## chlorinated rutile TiO2(110), with 2.6 terminal Cl and 2.6 bridging Cl per nm², Br atom (bonded to Ti of the surface; accepting an H bond from O) of reacted HBr (split into Br (on Ti) and H (on O)), coverage 0.87 per nm²
r²SCAN ΔSCF on r²SCAN+rVV10 geometries results
remark: not checked against measurements; other products may be lower
core-level Br 3d5/2 binding-energy shift (relative to Br bonded to H in gaseous HBr): -2.95 eV
initial-state part of the Br 3d5/2 shift (relative to Br bonded to H in gaseous HBr): 0.00 eV
final-state (screening) part of the Br 3d5/2 shift (relative to Br bonded to H in gaseous HBr): -2.95 eV

## amorphous HfO2 with 6.7 F per nm², Br atom (bonded to Hf of the surface) of reacted HBr (split into Br (on Hf) and H (on O)), coverage 0.84 per nm²
HSE06 ΔSCF on r²SCAN+rVV10 geometries results
remark: not checked against measurements; one small patch, and a learned potential made the glass; the surface is metastable, as it has a lower form; other products may be lower
core-level Br 3d5/2 binding-energy shift (relative to Br bonded to H in gaseous HBr): -3.74 eV

## bare C54-TiSi2(001), Br atom (bonded to Ti of the surface; one of 2 alike) of reacted Br2 (split into 2 × Br (on Ti)), coverage 0.64 per nm²
r²SCAN ΔSCF on r²SCAN+rVV10 geometries results
remark: not checked against measurements; the thin slab distorts; the surface is metastable, as it has a lower form; other products may be lower
core-level Br 3d5/2 binding-energy shift (relative to Br bonded to Br in gaseous Br2, after adding the adsorbate-free surface's work function): -5.27 eV
initial-state part of the Br 3d5/2 shift (relative to Br bonded to Br in gaseous Br2, after adding the adsorbate-free surface's work function): -2.36 eV
final-state (screening) part of the Br 3d5/2 shift (relative to Br bonded to Br in gaseous Br2, after adding the adsorbate-free surface's work function): -2.91 eV

## clean monoclinic ZrO2(-111) surface, Br atom (bonded to H, and to Zr of the surface) of intact adsorbed HBr, coverage = 0.75/nm2
r²SCAN ΔSCF on r²SCAN+rVV10 geometries results
remark: not checked against measurements; at best metastable, as a reacted form is lower
core-level Br 3d5/2 binding-energy shift (relative to Br bonded to H in gaseous HBr): -0.60 eV
initial-state part of the Br 3d5/2 shift (relative to Br bonded to H in gaseous HBr): 0.96 eV
final-state (screening) part of the Br 3d5/2 shift (relative to Br bonded to H in gaseous HBr): -1.56 eV